DFT results

## a-InGaZnO₄, Zn atom (bonded to 4 O; 3.92 Å from the defect) at an O vacancy (charge +2; the missing O was bonded to 1 In and 3 Zn; nearest metals Zn at 2.0 Å, Zn at 2.1 Å, In at 2.3 Å, Zn at 2.6 Å and In at 3.2 Å)
LAK on r2SCAN geometries results
remark: such values missed their lab check; a learned potential made the glass
quadrupole coupling C_Q of ⁶⁷Zn: 29.6 MHz